Relaxed structures from a DFT study of a Si vacancy near the interface of HfO2/SiO2 on Si(110)

They can include metastable forms and reference structures, such as a clean host or a free molecule. Learned potentials proposed many of the starting structures, and made any amorphous part.

A periodic cell (H4Hf34O130Si121, charge -1, net moment 1 μB), relaxed in r2SCAN:
289
Lattice="10.8885 0 0 0 11.549 0 -0.6497 0.8591 35.8661" pbc="T T T"
Si 2.341 5.837 0.223
Si 6.741 7.945 0.197
Si 2.536 9.818 0.236
Si 6.79 3.896 0.343
Si 8.017 5.949 0.274
Si 1.13 7.896 0.343
Si 2.507 2.089 0.351
Si 7.948 10.008 0.352
Si 1.139 0.151 0.546
Si 6.529 0.342 0.474
Si 1.039 3.907 0.519
Si 8.16 1.998 0.702
Si 3.901 5.946 2.064
Si 5.301 7.881 2.112
O 0.911 0.084 2.208
Si 5.308 4.035 2.207
Si 3.878 9.761 2.195
Si 5.156 0.183 2.33
Si 3.879 2.15 2.268
Si 9.319 5.949 2.261
Si 10.634 7.957 2.277
Si 9.229 9.888 2.317
Si 10.578 3.937 2.422
Si 9.427 1.896 2.608
Si 1.223 0.195 3.839
Si 2.53 5.979 4.077
Si 6.55 7.868 4.126
Si 2.521 9.791 4.135
Si 6.559 0.189 4.221
Si 2.498 2.154 4.163
Si 1.154 4.075 4.229
Si 6.562 4.073 4.195
Si 7.945 5.977 4.168
Si 1.142 7.892 4.163
Si 7.89 9.794 4.197
Si 7.873 2.141 4.276
Si 10.666 0.192 5.819
Si 5.198 0.19 6.115
Si 3.854 2.123 6.09
Si 9.299 2.11 6.136
Si 5.194 4.063 6.097
Si 3.824 5.973 6.075
Si 9.305 5.971 6.092
Si 5.195 7.875 6.05
Si 10.676 7.889 6.097
Si 3.857 9.809 6.086
Si 9.302 9.817 6.075
Si 10.667 4.046 6.156
Si 1.13 0.186 7.812
Si 6.57 0.199 8.025
Si 2.492 2.112 8.002
Si 6.577 4.038 8.008
Si 2.497 5.959 8.043
Si 7.928 5.975 7.996
Si 1.15 7.898 8.023
Si 6.554 7.89 7.971
Si 2.499 9.823 8.008
Si 7.927 9.812 8.009
Si 7.951 2.118 8.073
Si 1.138 4.038 8.092
Si 10.647 11.725 9.736
Si 9.345 5.987 9.873
Si 5.191 7.886 9.903
Si 10.68 7.913 9.935
Si 9.29 9.82 9.929
Si 5.208 11.747 9.944
Si 3.822 2.125 9.962
Si 9.343 2.109 9.982
Si 5.247 4.016 9.954
Si 10.663 4.062 10.032
Si 3.859 5.927 9.993
Si 3.841 9.826 9.978
Si 6.645 7.875 11.742
Si 1.062 11.729 11.658
Si 2.316 2.161 11.81
Si 6.788 4.008 11.771
Si 8.027 5.986 11.773
Si 1.184 7.862 11.841
Si 6.601 11.765 11.834
Si 2.46 9.84 11.926
Si 7.976 9.825 11.901
Si 8.053 2.047 11.956
Si 2.497 5.938 11.961
Si 0.977 4.066 12.091
Si 5.314 4.081 13.505
Si 5.091 0.421 13.598
Si 3.767 2.327 13.58
Si -0.176 11.712 13.637
Si 5.337 8 13.65
Si 4.033 9.906 13.711
Si 4.019 5.996 13.783
Si 9.23 5.992 13.781
Si -0.128 7.784 13.753
Si 9.438 9.691 13.798
Si 9.18 1.894 14.08
Si 10.404 3.99 14.129
O 1.188 11.861 14.623
H 5.806 0.66 14.857
H 8.248 6.21 14.883
O 6.308 8.349 14.94
O 3.224 2.771 15.119
O 5.58 3.932 15.182
O 0.78 7.816 15.168
O 3.46 5.468 15.286
O 8.714 9.353 15.259
O 3.793 9.666 15.346
O 8.217 1.461 15.388
O 0.216 4.225 15.646
Si 4.056 4.018 15.827
Si 7.238 9.227 15.914
O 6.812 10.783 16.142
Si 1.22 11.551 16.196
O 0.383 10.176 16.369
Si 0.864 8.64 16.545
Si 7.598 0.582 16.621
Si 3.395 9.901 16.87
O 2.668 11.353 16.884
O 0.505 1.175 16.992
Si -0.138 4.502 17.186
O 2.352 8.688 17.192
O 7.167 8.469 17.332
O 4.015 3.91 17.426
O 9.398 5.39 17.367
O 6.527 1.428 17.529
O 8.78 11.662 17.639
O -0.115 8.044 17.662
O 1.059 5.259 17.984
O 10.421 3.176 18.051
O 4.481 9.911 18.077
Si 0.486 1.933 18.393
Si 8.638 5.757 18.721
O 7.047 5.884 18.652
O 1.942 2.32 19.016
Si 6.517 1.817 19.107
O 8.972 7.334 19.185
Hf 6.852 7.943 19.168
Si 10.469 8.017 19.225
O 7.305 3.185 19.346
Hf 3.651 3.719 19.346
Hf 9.127 11.154 19.492
O -0.093 1.011 19.636
Si 1.255 5.56 19.587
Si 4.212 9.492 19.641
O 4.777 7.92 19.677
O 5.01 2.065 19.758
O 2.841 5.585 19.831
O 7.71 9.643 19.849
O 7.272 0.635 19.974
O 0.595 7.006 19.964
O 10.375 9.454 19.97
O 8.998 4.994 20.108
O 2.722 9.799 20.138
O 0.584 4.393 20.481
O 5.023 4.783 20.515
Hf 7.001 4.558 20.744
O 5.221 10.165 20.711
O 6.706 6.72 21.023
Hf 1.617 1.476 21.085
O 3.001 2.965 21.15
Hf 4.502 6.647 21.426
O 9.037 11.305 21.542
Hf 6.912 10.768 21.582
O 3.187 12.036 21.782
Hf 10.113 4.68 21.936
Hf 4.601 2.109 21.985
O 3.098 7.973 22.034
O 0.728 11.202 22.01
O 6.404 3.067 22.076
O 9.565 7.444 22.098
Hf 10 9.437 22.227
Hf 2.504 10.004 22.151
O 7.788 9.202 22.543
O 8.093 5.034 22.559
O 5.687 12.019 22.641
O 9.477 2.88 22.685
O 3.418 5.586 22.817
Hf 7.747 7.138 22.82
O 1.042 2.151 22.861
O 0.544 5.559 23.008
O 0.956 8.791 22.961
O 5.617 7.417 23.107
Hf 10.157 0.879 23.263
Hf 1.799 6.995 23.477
O 3.781 2.887 23.738
Hf 7.608 2.937 23.764
O 3.828 10.046 23.754
O 9.763 10.466 23.902
O 8.279 1.013 23.956
O 6.005 4.713 24.449
Hf 4.036 4.827 24.544
Hf 4.904 8.513 24.625
Hf 5.036 11.697 24.607
O 6.345 10.137 24.651
O 6.085 1.909 24.822
Hf 1.935 2.275 24.779
O 8.355 6.828 24.781
O 3.348 7.157 24.851
O 0.223 1.112 25.044
O 3.192 0.777 25.298
O 2.094 4.263 25.283
O 0.681 6.81 25.392
Hf 8.332 10.55 25.48
O 8 3.559 25.652
Hf 7.181 5.483 26.019
O 5.878 7.102 26.009
O 9.856 9.313 26.12
Hf 9.826 7.406 26.17
O 3.907 5.414 26.644
O 4.528 9.265 26.599
O 8.901 12.048 26.554
O 5.364 11.826 26.667
Hf 6.516 2.357 26.777
Hf 1.756 5.656 26.822
O 1.63 2.04 26.929
O 7.417 9.771 27.103
Hf -0.065 12.07 27.115
O 4.465 2.556 27.231
O 8.611 6.156 27.341
O 6.266 4.302 27.401
O 1.782 10.841 27.399
Hf 3.301 0.8 27.453
Hf 4.45 7.35 27.454
O 0.169 4.655 27.604
O 2.444 7.539 27.606
Hf 5.759 10.193 27.929
O -0.115 7.424 28.029
Hf 1.131 9.053 28.292
Hf 4.442 4.193 28.432
O -0.396 1.772 28.54
O 2.496 4.542 28.484
O 6.958 1.73 28.571
O -0.394 10.535 28.635
Hf 1.08 3.041 28.777
O 5.316 8.518 28.944
Hf 9.785 5.661 29.003
O 4.914 6.08 29.021
O 4.369 11.453 29.035
O 2.675 1.816 29.307
O 8.125 11.316 29.709
O 8.306 4.557 29.753
Si 7.401 1.182 30.015
Si 9.587 10.683 29.985
O 1.795 8.959 30.078
O 0.247 4.378 30.163
O 4.759 3.306 30.301
O 9.301 9.187 30.406
Hf 4.18 1.149 30.635
Hf 5.363 7.23 30.642
O 9.738 6.735 30.658
O 8.42 2.16 30.785
O 6.097 0.922 30.923
O 7.238 7.575 30.951
Si 8.231 3.734 31.14
O -0.5 11.497 31.128
Si 8.793 7.904 31.221
O 4.03 8.423 31.416
Si 2.432 8.496 31.514
O 0.497 2.339 31.621
Si 0.113 3.923 31.737
Si 5.236 4.046 31.721
O 4.863 5.593 31.705
O 6.833 3.918 31.919
O 1.849 7.043 31.916
O 9.454 4.117 32.151
O 3.468 11.692 32.152
Si -0.078 0.964 32.307
O 1.176 4.667 32.687
O 1.989 9.539 32.653
O 4.443 3.067 32.769
O 8.913 8.293 32.779
Si 1.315 6.215 33.196
Si 2.431 10.999 33.186
O 1.106 11.91 33.204
O 9.668 1.283 33.378
O -0.18 6.633 33.587
Si 9.567 7.642 34.09
Si 4.365 3.019 34.416
O 2.256 6.44 34.506
O 2.861 10.837 34.743
O 2.805 3.021 34.845
O 5.062 1.653 34.943
O 5.149 4.354 34.914
O 8.451 6.8 34.888
H 5.183 8.757 34.873
Si 9.359 1.119 34.979
O 10.245 8.807 34.976
O 8.416 11.326 35.066
H -0.52 4.666 35.21
O 8.516 2.481 35.288

A periodic cell (H4Hf34O130Si121), relaxed in r2SCAN:
289
Lattice="10.8885 0 0 0 11.549 0 -0.6497 0.8591 35.8661" pbc="T T T"
Si 2.398 5.862 0.169
Si 8.015 5.916 0.246
Si 6.719 7.91 0.185
Si 1.126 7.888 0.334
Si 2.398 9.9 0.325
Si 7.971 9.939 0.341
Si 2.486 2.069 0.391
Si 6.793 3.859 0.389
Si 6.543 0.264 0.488
Si 1.096 3.946 0.482
Si 0.902 0.252 0.593
Si 8.183 1.927 0.675
Si 3.922 5.947 2.056
Si 5.286 7.895 2.105
Si 5.319 4.024 2.235
Si 9.305 5.901 2.244
Si 3.847 9.791 2.191
Si 5.168 0.178 2.339
Si 3.882 2.137 2.288
Si 10.65 7.871 2.266
Si 9.338 9.841 2.251
O 0.291 0.783 2.352
Si 10.702 3.99 2.409
Si 9.658 1.908 2.476
Si 1.101 0.317 3.938
Si 2.578 6.006 4.079
Si 6.572 7.856 4.099
Si 7.968 9.748 4.133
Si 2.42 9.861 4.066
Si 6.625 0.133 4.194
Si 8.049 2.016 4.223
Si 2.53 2.17 4.196
Si 6.675 3.982 4.155
Si 7.96 5.947 4.16
Si 1.143 7.887 4.157
Si 1.207 4.105 4.261
Si 10.669 0.191 5.935
Si 3.901 5.955 6.047
Si 5.202 7.905 6.013
Si 3.829 9.844 6.022
Si 5.246 0.18 6.091
Si 3.905 2.112 6.103
Si 5.28 4.023 6.067
Si 9.32 5.973 6.088
Si 10.701 7.884 6.102
Si 9.314 9.799 6.068
Si 9.338 2.118 6.173
Si 10.697 4.059 6.168
Si 1.181 11.73 7.865
Si 2.534 2.114 8.012
Si 6.602 4.04 8.016
Si 2.555 5.946 8.022
Si 7.938 5.986 7.987
Si 1.195 7.885 8.011
Si 6.552 7.904 7.953
Si 2.539 9.816 7.999
Si 7.948 9.806 8.007
Si 6.591 11.738 8.022
Si 7.96 2.118 8.084
Si 1.176 4.039 8.096
Si 10.668 11.722 9.758
Si 9.367 5.993 9.862
Si -0.169 7.906 9.927
Si 5.215 7.885 9.902
Si 9.32 9.81 9.923
Si 5.232 11.744 9.942
Si 3.851 2.125 9.975
Si 9.37 2.11 9.983
Si 5.271 4.017 9.962
Si 10.687 4.066 10.029
Si 3.885 5.927 9.995
Si 3.868 9.822 9.978
Si 6.67 7.873 11.739
Si 1.086 11.727 11.674
Si 2.334 2.163 11.814
Si 6.816 4.009 11.773
Si 8.054 5.987 11.767
Si 1.208 7.861 11.844
Si 6.63 11.761 11.827
Si 2.485 9.839 11.927
Si 8.005 9.819 11.899
Si 8.077 2.046 11.957
Si 2.519 5.938 11.96
Si 0.995 4.068 12.094
Si 5.337 4.082 13.506
Si 5.115 0.423 13.59
Si 3.791 2.329 13.578
Si -0.157 11.713 13.649
Si 5.36 8.001 13.651
Si 4.061 9.908 13.717
Si 4.043 5.997 13.783
Si 9.248 5.994 13.78
Si -0.108 7.783 13.76
Si 9.46 9.691 13.806
Si 9.197 1.893 14.09
Si 10.416 3.991 14.139
O 1.208 11.866 14.625
H 5.842 0.673 14.837
H 8.254 6.215 14.869
O 6.337 8.348 14.929
O 3.247 2.772 15.111
O 5.6 3.933 15.179
O 0.8 7.81 15.169
O 3.48 5.466 15.278
O 8.731 9.353 15.258
O 3.823 9.669 15.347
O 8.228 1.464 15.386
O 0.224 4.23 15.648
Si 4.076 4.018 15.831
Si 7.254 9.23 15.919
O 6.825 10.788 16.128
Si 1.238 11.55 16.201
O 0.403 10.171 16.355
Si 0.883 8.636 16.548
Si 7.609 0.583 16.626
Si 3.416 9.901 16.874
O 2.688 11.352 16.88
O 0.518 1.172 16.991
Si -0.137 4.502 17.192
O 2.373 8.685 17.184
O 7.174 8.474 17.332
O 4.027 3.909 17.425
O 9.397 5.387 17.363
O 6.536 1.429 17.527
O 8.791 11.659 17.635
O -0.098 8.046 17.663
O 10.422 3.17 18.044
O 1.059 5.259 17.987
O 4.496 9.912 18.082
Si 0.491 1.931 18.395
Si 8.639 5.759 18.72
O 7.048 5.889 18.651
O 1.945 2.323 19.015
Si 6.52 1.819 19.109
O 8.977 7.336 19.176
Hf 6.853 7.944 19.174
Si 10.474 8.017 19.227
O 7.307 3.187 19.346
Hf 3.656 3.72 19.352
Hf 9.129 11.152 19.495
O -0.089 1.009 19.634
Si 1.255 5.557 19.593
Si 4.217 9.492 19.647
O 4.778 7.919 19.679
O 5.012 2.066 19.758
O 2.842 5.583 19.831
O 7.714 9.641 19.853
O 7.273 0.634 19.971
O 0.596 7.004 19.967
O 10.379 9.455 19.968
O 8.998 4.997 20.107
O 2.726 9.802 20.139
O 0.583 4.39 20.485
O 5.025 4.787 20.518
Hf 7.002 4.56 20.746
O 5.225 10.162 20.719
O 6.708 6.726 21.025
Hf 1.618 1.477 21.088
O 3.005 2.967 21.151
Hf 4.503 6.65 21.434
O 9.039 11.308 21.54
Hf 6.913 10.773 21.588
O 3.187 12.038 21.787
Hf 10.111 4.683 21.939
Hf 4.601 2.11 21.993
O 3.097 7.974 22.036
O 0.729 11.205 22.009
O 6.404 3.066 22.077
O 9.563 7.448 22.098
Hf 10.002 9.44 22.228
Hf 2.504 10.006 22.154
O 8.09 5.037 22.56
O 7.79 9.209 22.553
O 5.682 12.017 22.646
O 9.474 2.883 22.69
O 3.418 5.587 22.823
Hf 7.747 7.143 22.822
O 1.041 2.153 22.863
O 0.54 5.563 23.012
O 0.956 8.794 22.962
O 5.615 7.421 23.116
Hf 10.155 0.882 23.26
Hf 1.797 6.997 23.479
O 3.775 2.887 23.744
Hf 7.605 2.935 23.765
O 3.82 10.042 23.765
O 8.271 1.009 23.949
O 9.766 10.475 23.899
O 6 4.714 24.451
Hf 4.031 4.831 24.551
Hf 4.899 8.51 24.639
Hf 5.028 11.695 24.612
O 6.333 10.135 24.656
O 6.077 1.907 24.821
Hf 1.932 2.278 24.78
O 8.354 6.825 24.782
O 3.342 7.152 24.86
O 0.214 1.117 25.045
O 3.183 0.77 25.305
O 2.092 4.266 25.295
O 0.684 6.819 25.398
Hf 8.32 10.554 25.464
O 7.991 3.555 25.657
Hf 7.177 5.484 26.016
O 5.873 7.1 26.018
O 9.84 9.315 26.099
Hf 9.823 7.412 26.168
O 4.532 9.26 26.625
O 8.879 12.051 26.553
O 3.9 5.422 26.661
O 5.361 11.823 26.681
Hf 6.502 2.365 26.772
Hf 1.758 5.67 26.827
O 1.623 2.034 26.927
O 7.413 9.763 27.09
Hf -0.083 12.061 27.103
O 4.443 2.558 27.222
O 8.606 6.161 27.344
O 6.246 4.311 27.394
O 1.765 10.838 27.421
Hf 3.297 0.793 27.455
Hf 4.461 7.348 27.477
O 0.163 4.662 27.598
O 2.452 7.55 27.648
Hf 5.776 10.19 27.945
O -0.113 7.432 28.031
Hf 1.135 9.059 28.32
Hf 4.429 4.182 28.436
O -0.406 1.757 28.535
O 2.486 4.539 28.488
O 6.889 1.793 28.598
O -0.45 10.5 28.599
Hf 1.068 3.037 28.751
Hf 9.782 5.666 28.991
O 4.902 6.065 29.046
O 5.358 8.502 28.965
O 4.352 11.443 29.051
O 2.659 1.812 29.308
O 8.038 11.33 29.634
O 8.299 4.569 29.756
Si 9.489 10.663 29.913
Si 7.345 1.199 30.014
O 1.761 9.028 30.136
O 0.234 4.369 30.154
O 4.714 3.293 30.328
O 9.139 9.184 30.351
Hf 4.14 1.138 30.643
O 9.751 6.752 30.648
Hf 5.348 7.205 30.662
O 8.389 2.157 30.78
O 6.061 0.926 30.95
O 7.22 7.482 31.043
Si 8.21 3.736 31.133
O 10.288 11.483 31.055
Si 8.769 7.887 31.212
O 4.022 8.424 31.413
Si 2.43 8.521 31.54
O 0.466 2.321 31.608
Si 0.094 3.912 31.718
Si 5.208 4.035 31.737
O 4.817 5.578 31.74
O 6.811 3.919 31.915
O 1.825 7.061 31.902
O 9.438 4.109 32.148
Si -0.164 0.942 32.224
O 3.389 11.751 32.208
O 1.163 4.658 32.672
O 4.439 3.054 32.812
O 8.968 8.314 32.758
O 2.057 9.513 32.758
Si 1.321 6.207 33.168
Si 2.35 11.034 33.221
O 0.959 11.83 33.15
O 9.57 1.274 33.286
O -0.16 6.622 33.628
Si 9.573 7.64 34.073
Si 4.373 2.943 34.444
O 2.296 6.429 34.464
O 2.68 11.013 34.823
Si 9.257 1.113 34.865
O 2.814 2.901 34.908
O 8.433 6.802 34.855
H 5.168 8.719 34.858
O 5.107 1.586 34.952
O 5.16 4.261 34.989
O 10.225 8.799 34.993
O 8.364 11.3 35
O 8.407 2.473 35.165
H -0.518 4.665 35.223

A periodic cell (H4Hf34O130Si121), relaxed in r2SCAN:
289
Lattice="10.8885 0 0 0 11.549 0 -0.6497 0.8591 35.8661" pbc="T T T"
Si 2.469 5.934 0.141
Si 6.686 4.038 0.34
Si 8.009 6.059 0.256
Si 1.164 7.88 0.328
Si 2.444 9.835 0.344
Si 2.495 2.232 0.368
Si 6.934 8.168 0.373
Si 0.59 0.833 0.5
Si 8.115 2.205 0.537
Si 1.143 4.103 0.493
Si 6.579 0.451 0.555
Si 8.217 10.24 0.581
O 1.21 10.867 0.727
Si 3.965 5.971 2.061
Si 9.756 1.975 2.158
Si 5.285 4.01 2.246
Si 5.356 7.92 2.159
Si 3.894 9.777 2.224
Si 3.824 2.104 2.296
Si 9.316 5.996 2.251
Si 10.764 7.893 2.32
Si 5.177 0.189 2.356
Si 10.702 4.095 2.374
Si 9.701 10.021 2.563
Si 0.858 11.421 3.99
Si 2.313 1.922 4.098
Si 8.174 1.976 4.069
Si 6.73 3.923 4.109
Si 2.62 5.876 4.089
Si 6.638 7.846 4.141
Si 2.501 9.715 4.143
Si 6.68 0.138 4.181
Si 1.197 3.993 4.237
Si 7.985 5.919 4.171
Si 1.22 7.755 4.221
Si 8.035 9.753 4.224
Si 3.821 1.995 6.006
Si 5.28 3.893 6.006
Si 3.96 5.868 6.037
Si 5.257 7.834 6.047
Si 9.371 2.036 6.107
Si 9.341 5.898 6.101
Si 10.722 7.807 6.133
Si 3.9 9.764 6.066
Si 10.68 11.622 6.073
Si 5.272 11.686 6.074
Si 10.717 3.984 6.162
Si 9.315 9.716 6.191
Si 1.214 11.657 7.942
Si 2.555 2.046 7.998
Si 7.988 2.046 8.038
Si 6.593 3.938 7.984
Si 2.594 5.871 8.013
Si 7.941 5.89 7.987
Si 1.23 7.813 8.028
Si 6.566 7.809 8
Si 2.576 9.746 8.025
Si 6.6 11.682 8.022
Si 1.2 3.972 8.087
Si 7.927 9.723 8.079
Si 10.682 11.656 9.8
Si 9.379 5.917 9.859
Si -0.155 7.835 9.934
Si 5.221 7.81 9.933
Si 5.247 11.687 9.945
Si 3.865 2.066 9.968
Si 9.388 2.051 9.959
Si 5.29 3.949 9.954
Si -0.177 4.003 10.024
Si 3.897 5.853 10.002
Si 9.335 9.744 9.961
Si 3.891 9.757 10.004
Si 1.098 11.673 11.703
Si 2.347 2.108 11.811
Si 6.832 3.953 11.767
Si 8.071 5.93 11.769
Si 6.686 7.814 11.758
Si 6.65 11.71 11.826
Si 8.098 1.996 11.941
Si 1.216 7.801 11.858
Si 2.494 9.781 11.942
Si 8.017 9.763 11.926
Si 2.529 5.876 11.965
Si 1.005 4.01 12.098
Si 5.353 4.033 13.502
Si 5.13 0.376 13.581
Si 3.807 2.281 13.573
Si 5.373 7.955 13.664
Si 4.073 9.862 13.723
Si -0.148 11.674 13.668
Si 4.059 5.948 13.782
Si 9.259 5.95 13.783
Si -0.097 7.742 13.777
Si 9.472 9.651 13.829
Si 9.205 1.857 14.088
Si 10.424 3.951 14.141
O 1.218 11.842 14.639
H 5.852 0.625 14.831
H 8.255 6.162 14.866
O 6.349 8.317 14.939
O 3.262 2.723 15.106
O 5.614 3.884 15.175
O 0.809 7.777 15.187
O 3.491 5.416 15.273
O 8.743 9.318 15.282
O 8.226 1.441 15.38
O 3.842 9.648 15.357
O 0.225 4.203 15.652
Si 4.089 3.97 15.826
Si 7.26 9.207 15.928
O 6.833 10.766 16.13
Si 1.247 11.528 16.214
O 0.415 10.148 16.366
Si 7.609 0.567 16.625
Si 0.895 8.613 16.562
Si 3.429 9.884 16.881
O 2.697 11.334 16.889
O 0.521 1.151 16.998
Si -0.145 4.488 17.192
O 2.388 8.667 17.192
O 7.17 8.46 17.344
O 4.037 3.873 17.42
O 9.391 5.378 17.36
O 6.536 1.416 17.525
O 8.792 11.648 17.637
O -0.084 8.029 17.679
O 10.412 3.155 18.041
O 1.047 5.248 17.99
O 4.508 9.907 18.089
Si 0.488 1.922 18.395
Si 8.636 5.756 18.717
O 7.045 5.884 18.658
O 1.94 2.322 19.013
Si 6.516 1.815 19.107
O 8.974 7.333 19.176
Hf 6.849 7.942 19.186
Si 10.473 8.009 19.24
O 7.301 3.185 19.343
Hf 3.656 3.72 19.347
Hf 9.126 11.146 19.498
O -0.093 1.006 19.638
Si 1.248 5.544 19.595
O 4.772 7.92 19.685
Si 4.216 9.495 19.653
O 5.01 2.064 19.759
O 2.835 5.577 19.822
O 7.711 9.638 19.865
O 7.269 0.631 19.971
O 0.586 6.987 19.983
O 10.378 9.451 19.974
O 8.998 4.994 20.104
O 2.723 9.813 20.135
O 0.58 4.374 20.487
O 5.02 4.792 20.516
Hf 6.998 4.563 20.741
O 5.221 10.161 20.73
O 6.702 6.729 21.028
Hf 1.612 1.488 21.085
O 3.001 2.975 21.146
Hf 4.498 6.657 21.436
O 9.034 11.313 21.54
Hf 6.907 10.782 21.595
O 3.18 12.05 21.79
Hf 10.106 4.683 21.937
Hf 4.595 2.123 21.993
O 3.091 7.984 22.032
O 0.724 11.219 22.009
O 6.399 3.074 22.076
O 9.553 7.463 22.096
Hf 9.994 9.453 22.234
Hf 2.496 10.018 22.151
O 8.086 5.044 22.555
O 7.783 9.223 22.57
O 5.67 12.027 22.645
O 9.462 2.889 22.691
O 3.406 5.597 22.818
Hf 7.741 7.151 22.821
O 1.031 2.174 22.855
O 0.529 5.573 23.009
O 0.949 8.806 22.958
O 5.607 7.435 23.115
Hf 10.149 0.895 23.256
Hf 1.787 7.008 23.471
O 3.766 2.908 23.741
Hf 7.596 2.946 23.764
O 3.804 10.055 23.767
O 8.258 1.015 23.941
O 9.767 10.496 23.902
O 5.991 4.734 24.452
Hf 4.022 4.853 24.551
Hf 4.89 8.526 24.638
Hf 5.001 11.712 24.608
O 6.313 10.158 24.656
O 6.064 1.919 24.815
Hf 1.919 2.309 24.771
O 8.346 6.827 24.775
O 3.333 7.164 24.853
O 0.2 1.15 25.04
O 3.158 0.796 25.298
O 2.086 4.297 25.29
O 0.68 6.851 25.387
Hf 8.298 10.587 25.454
O 7.975 3.572 25.657
Hf 7.167 5.504 26.016
O 5.867 7.127 26.02
O 9.791 9.325 26.081
Hf 9.812 7.428 26.155
O 8.866 12.084 26.542
O 4.52 9.285 26.623
O 3.896 5.456 26.662
O 5.32 11.853 26.677
Hf 6.475 2.393 26.763
Hf 1.755 5.71 26.817
O 1.605 2.075 26.918
O 7.388 9.826 27.095
Hf -0.102 12.103 27.095
O 4.418 2.602 27.201
O 8.593 6.196 27.338
O 6.237 4.337 27.398
O 1.746 10.878 27.415
Hf 3.278 0.835 27.451
Hf 4.456 7.381 27.482
O 0.152 4.708 27.582
O 2.444 7.588 27.646
Hf 5.749 10.234 27.95
O -0.125 7.475 28.023
Hf 1.126 9.101 28.311
Hf 4.415 4.22 28.431
O -0.424 1.801 28.526
O 2.473 4.584 28.482
O 6.832 1.798 28.585
O -0.482 10.525 28.568
Hf 1.05 3.083 28.734
Hf 9.776 5.721 28.985
O 5.342 8.541 28.972
O 4.895 6.1 29.053
O 4.323 11.487 29.057
O 2.645 1.865 29.298
O 8.009 11.366 29.633
O 8.286 4.627 29.734
Si 9.465 10.7 29.886
Si 7.308 1.233 30.007
O 0.225 4.426 30.134
O 1.753 9.096 30.126
O 4.697 3.336 30.324
O 9.119 9.228 30.35
Hf 4.11 1.191 30.646
O 9.726 6.799 30.649
O 8.357 2.214 30.73
Hf 5.327 7.253 30.672
O 6.033 0.964 30.957
O 10.29 11.534 30.998
Si 8.195 3.788 31.105
O 7.197 7.538 31.073
Si 8.751 7.936 31.221
O 4.002 8.478 31.424
Si 2.408 8.591 31.538
O 0.461 2.375 31.583
Si 0.086 3.966 31.696
Si 5.198 4.081 31.729
O 4.792 5.62 31.741
O 6.801 3.981 31.892
O 1.792 7.132 31.884
O 9.428 4.152 32.121
Si -0.215 1.003 32.173
O 3.301 11.845 32.212
O 1.151 4.716 32.651
O 4.45 3.084 32.803
O 8.977 8.372 32.764
O 2.02 9.586 32.751
O 9.435 1.366 33.13
Si 1.315 6.265 33.151
Si 2.267 11.115 33.223
O 0.855 11.884 33.162
O -0.162 6.671 33.634
Si 9.568 7.685 34.08
Si 4.359 3.027 34.437
O 2.323 6.491 34.422
Si 9.14 1.42 34.714
O 8.409 6.856 34.849
O 2.61 11.095 34.827
O 8.128 2.684 34.914
O 2.792 2.983 34.87
O 5.073 4.409 34.935
O 5.104 1.695 35.007
O 10.216 8.821 35.033
H 5.493 9.265 34.99
O 8.465 11.526 35.116
H -0.463 4.778 35.229
